DFT results

CsCl-type NiAl(110)–B–CsCl-type NiAl(110) junction with 6.9 B atoms per nm², stack order bottom → top, close-packed rows ∥
functional: r2SCAN
remark: an idealized interface; a lower structure may exist
mean net atomic charge of interlayer B (Bader analysis): -0.66 e
smallest distance between an boron atom and any aluminum atom: 2.28 Å
smallest distance between an boron atom and any nickel atom: 1.96 Å

bcc W(110)/B/bcc W(110) junction with 12.3 B atoms per nm², stack order bottom → top, close-packed rows ∥
functional: r2SCAN
remark: an idealized interface
mean net atomic charge of interlayer B (Bader analysis): -0.90 e
smallest distance between an boron atom and any tungsten atom: 2.19 Å

bcc Mo(110)/B/bcc Mo(110) junction with 12.5 B atoms per nm², stack order bottom → top, close-packed rows ∥
functional: r2SCAN
remark: an idealized interface
mean net atomic charge of interlayer B (Bader analysis): -0.85 e
smallest distance between an boron atom and any molybdenum atom: 2.21 Å